According to r²SCAN+rVV10 with PBEsol's Born charges and ε∞, rutile-structured TiO2 with 2 aluminum substituted for titanium and 1 missing oxygen atom per 16 formula units (lowest-energy configuration found, (001) film under +2% biaxial strain, space group Cm, ideal rutile axes with a ≤ b, single domain at 0 K and constant strain) (remark: this method missed its lab check; the rutile cell can't hold a distortion that may lower it; a very soft mode makes the permittivity uncertain normal to the film; the cell is polar, so this may be a frozen ferroelectric's response; undoped rutile TiO2 comes out much too soft) has a minimum principal static relative permittivity of 87.1, a middle eigenvalue of the static dielectric tensor of 111 and a largest principal static dielectric constant of 550.
At the PBEsol (partly with r²SCAN force constants) + T-matrix and Boltzmann transport level, nickel in an interstitial position in monoclinic HfO2 (q = +2, defect density 1×10²⁰ cm⁻³, without phonon-carrier scattering) (remark: the same calculation in r2SCAN missed its lab check on dopants that give free carriers; the defect's scattering is probably a little low; the host's anharmonic force constants fit less well than usual) shows an average rate of phonon scattering by defects at 1.5 THz of 3.2 ns⁻¹, an average rate of phonon scattering by defects at 2 THz of 8.2 ns⁻¹, an average rate of phonon scattering by defects at 3 THz of 44 ns⁻¹, an average rate of phonon scattering by defects at 4 THz of 73 ns⁻¹, an average rate of phonon scattering by defects at 6 THz of 110 ns⁻¹ and an average rate of phonon scattering by defects at 8 THz of 93 ns⁻¹.
According to r2SCAN meta-GGA, an O atom (bonded to 3 Ga at 1.84 to 1.97 Å) in a-Ga2O3 (defect-free, melt-quenched sample 4) (remark: such values missed their lab check; a learned potential made the glass) has a ¹⁷O NMR quadrupolar coupling parameter C_Q of 4.65 MHz and an electric field gradient asymmetry parameter of 0.66.
According to RPBE//rev-vdW-DF2, Ir3Si (I4/mcm) has a ΔHf of -0.4 eV per atom. Measurements on Ir3Si (I4/mcm) find a formation enthalpy of -36.7 kcal/mol (298 K).
According to HSE06 ΔSCF on r²SCAN+rVV10 geometries, a C atom (in C4H9AlO; bonded to H, O and 2 C) of the adsorbed product of the step O-AlMe(OiPr)* + H → O-Al(OiPr)(CH2)* + H2 (earlier: AlMe2(OiPr) monomer binds at O-H and loses Me as CH4) on α-cristobalite SiO2(101) with 4.9 single silanols per nm² (coverage 0.61 per nm²) (remark: its lab check passed, but had no case like this; the product may have lower forms) has a C 1s binding energy (referenced to the vacuum level of the adsorbate-free surface, calibrated to one measured line) of 291.81 eV.
At the transition-state theory on r²SCAN+rVV10 level, the etch step (*N)2SiF2 + HCl(g) → (*N)SiClF2 + *NH (HCl breaking the Si-N back bond; once the site has reacted with 1 HF) on amorphous Si3N4 with 4.3 F and 4.3 NH per nm² (at the Si that starts bonded to F at 1.58, F at 1.58, N at 1.72 and N at 1.74 Å, whose 1.72 Å bond breaks, 1.16 nm² cell) (remark: this method missed its lab check on barriers; its edge-sharing tetrahedra may be unusually reactive; one patch of a glass that a learned potential made; one site of one small amorphous model; the surface is metastable, as it has a lower form) shows a log10(r/s⁻¹) for barrier crossing per vacant site from the gas at 1 Torr and 25 °C of -11.0, a log10(r/s⁻¹) for barrier crossing per vacant site from the gas at 1 Torr and 250 °C of -5.3, a log10(r/s⁻¹) for barrier crossing per vacant site from the gas at 1 Torr and 600 °C of -2.2, a log10 of the forward rate constant (s⁻¹) at 25 °C, starting from the adsorbed reactant of -6.4, a log10 of the forward rate constant (s⁻¹) at 250 °C, starting from the adsorbed reactant of 1.4 and a log10 of the forward rate constant (s⁻¹) at 600 °C, starting from the adsorbed reactant of 5.5.
At the CCSD(T)//ωB97X-D3(BJ) level, gaseous InH2(NH3) (name: amminedihydridoindium) (remark: not checked against measurements) shows an ionisation energy (vertical) of 6.52 eV, an IE_ad of 5.62 eV, a vertical electron affinity of 0.34 eV, an AEA to a weakly bound anionic complex of fragments of 1.06 eV and a vertical detachment energy (VDE) of the anion as a loosely bound fragment complex of 1.93 eV.
At the optB88-vdW//rev-vdW-DF2 level, the reaction TiF3* → TiF2* + F* on Si-terminated C54-TiSi2(111) precovered with 8.8 Si per nm² (1.36 nm² cell) (remark: this method puts whole depositions too far uphill) shows a ΔEr (each adsorbed species calculated separately) of -0.02 eV.
According to RPBE, oxygen in an interstitial position in osbornite (TiN) (minimum-energy geometry along the jump path) (remark: not checked against measurements) has an elastic dipole P, with Pij = P δij (positive for expansion of the host) of 20.3 eV.
At the r2SCAN meta-GGA level, S occupying an Al site at the coincidence-site-lattice Σ3 (112)[1-10] symmetric tilt boundary in L1_2 Al3Sc (solute on the most highly compressed Al site, 1.64 nm² of boundary per solute atom) (remark: not checked against measurements) shows a solute segregation energy, referenced to a substitutional site in bulk Al3Sc (negative values favour segregation) of -0.53 eV.
According to HSE06 (partly with r²SCAN force constants) + T-matrix and Boltzmann transport, arsenic in an interstitial position in bixbyite In2O3 (Ia-3, #206) (q = +3, defect density 1×10²⁰ cm⁻³, without phonon-carrier scattering) (remark: the same calculation in r2SCAN missed its lab check on dopants that give free carriers; the defect's scattering is probably a little low; rough, as an atom is too loosely held to be harmonic) has a reduction in lattice thermal conductivity at room temperature of 59 % and an increase in inverse thermal conductivity at room temperature of 110 m K/kW.
According to B3LYP-D4/C-PCM with no outer waters, aqueous [Ga(NH3)2(OH)(H2O)3]²⁺ (octahedral, singlet) has a shortest bond length from Ga to ammonia of 2.038 Å, a longest bond length from Ga to ammonia of 2.052 Å, a Ga–OOH distance of 1.869 angstrom, a distance from Ga to the nearest coordinated water oxygen of 2.097 angstrom and a longest Ga–O(aqua) distance of 2.146 angstrom.
According to RPBE//rev-vdW-DF2, the transfer of one hydrogen atom from adsorbed Mo(NH2)(OH) to the Mo/N-terminated β-Mo2N(001) surface to leave adsorbed Mo(NH)(OH) (remark: this method puts whole depositions too far uphill; the program warned about an electronic state) has a ΔEr (each adsorbed species calculated separately) of -0.08 eV.
According to PBE0-D3(BJ)//ωB97X-D3(BJ), gaseous FeF(CO)4 (name: tetracarbonylfluoroiron) (remark: not checked against measurements) has an ionisation energy (vertical) of 8.47 eV and a vertical electron affinity of 1.41 eV.
At the rev-vdW-DF2 level, an ordered monolayer of the carboxylic acid C5H10O2 (R-COOH → RCOO* + ½ H2, R = butyl) on bare Cu(111) (5.21 molecules per nm², 2 per cell) shows a total number of gauche linkages in the tails of 0 per cell, an average number of bonds between adsorbate and surface, Nb of 2 per molecule and an average distance from the adsorbate's O to the surface Cu atoms it is bonded to of 2.00 angstrom.
According to HSE06-D3//r²SCAN+rVV10, SiHMe3 adsorbed on bare Ge(100), with buckled dimers (p(2×2)) (coverage 0.78 per nm², intact) (remark: the same calculation in r2SCAN+rVV10 missed its lab check) has an energy of adsorption, negative when adsorption is favorable of -0.88 eV.